Simulation summary

When gold-197 Mössbauer spectra of AuCaGe2Pd (I-4m2) is calculated with DFT-r2SCAN, the gold quadrupole splitting Δ is 0.39 mm/s, the main component Vzz of the EFG tensor at Au is 3.63 ×10²¹ V/m² and the EFG asymmetry (Au) is 0.00.

We ran DFT-r2SCAN on iridium-193 Mössbauer spectra of Ir2MnNi6 (P-1) and found that its iridium quadrupole splitting Δ is -0.58 mm/s, its main component Vzz of the EFG tensor at Ir is -3.37 ×10²¹ V/m² and its EFG asymmetry (Ir) is 0.84.

We ran DFT-r2SCAN on gold-197 Mössbauer spectra of AuPd5Sn3 (P63/mcm) and found that its gold quadrupole splitting Δ is -1.41 mm/s, its main component Vzz of the EFG tensor at Au is -13.3 ×10²¹ V/m² and its EFG asymmetry (Au) is 0.00.

When iridium-193 Mössbauer spectra of Cr2Ir3Rh3 (P-6m2) is calculated with DFT-r2SCAN, the iridium quadrupole splitting Δ is -0.92 mm/s, the main component Vzz of the EFG tensor at Ir is -5.98 ×10²¹ V/m² and the EFG asymmetry (Ir) is 0.01.

When the 193Ir Mössbauer spectrum of LaNiIrO6 (P312) is calculated with DFT-r2SCAN, the iridium quadrupole splitting Δ is -1.29 mm/s, the main component Vzz of the EFG tensor at Ir is -7.85 ×10²¹ V/m² and the EFG asymmetry (Ir) is 0.65.

When iridium-193 Mössbauer spectra of Ga2IrRuSr (I-4m2) is calculated with DFT-r2SCAN, the iridium quadrupole splitting Δ is 3.04 mm/s, the main component Vzz of the EFG tensor at Ir is 19.7 ×10²¹ V/m² and the EFG asymmetry (Ir) is 0.00.

We ran DFT-r2SCAN on the 197Au Mössbauer spectrum of Sr3PtAu (P21/c) and found that its gold quadrupole splitting Δ is -1.26 mm/s, its main component Vzz of the EFG tensor at Au is -11.5 ×10²¹ V/m² and its EFG asymmetry (Au) is 0.45.

When the 197Au Mössbauer spectrum of TiNb2AuN (P4/mmm) is calculated with DFT-r2SCAN, the gold quadrupole splitting Δ is -0.68 mm/s, the main component Vzz of the EFG tensor at Au is -6.42 ×10²¹ V/m² and the EFG asymmetry (Au) is 0.00.